DFT results

According to DFT-r2SCAN, Cu$_{2}$(SO$_{4}$)$_{3}$ (R$\bar{3}$) has a B/G of 1.54, a P-wave velocity V$_{P}$ of 5.66 km/s, a shear wave velocity of 3.34 km/s, a v$_{m}$ of 3.70 km/s, a Debye temperature θ$_{D}$ of 479 K and a κ$_{L}$,min of 1.3 W/(m K). According to DFT-r2SCAN, LaAu$_{3}$F$_{12}$ (R$\bar{3}$c) has a B/G of 3.20, a P-wave velocity V$_{P}$ of 2.81 km/s, a shear wave velocity of 1.32 km/s, a v$_{m}$ of 1.49 km/s, a Debye temperature θ$_{D}$ of 173 K and a κ$_{L}$,min of 0.47 W/(m K).